First-principles data

At the r2SCAN level, extra O atom at an interstitial site near the amorphous SiO$_{2}$/amorphous InGaZnO$_{4}$ interface (within amorphous InGaZnO$_{4}$, 1.1 Å off interface 2, attached to 3 In in charge state q = +2, to 1 Ga and 2 Zn in charge state q = -2) (remark: one site in one model; a metastable level in HSE06; the glass itself may hold the carrier; not converged with the cell's size; the same calculation in HSE06 missed its lab check) shows a transition level above valence band of amorphous InGaZnO4 (-1/-2) of 0.90 eV.

According to HSE06, N on O's site with added F near the interface of amorphous Al2O3 on amorphous InGaZnO4 (6.5 Å into the amorphous InGaZnO4 from interface 1) (remark: one site in one model; one charge is only metastable; the glass itself may hold the carrier; includes a wider rearrangement of the stack; its depth differs with its charge; this method missed its lab check) has a transition level above valence band of amorphous InGaZnO4 (+3/+2) of 2.91 eV.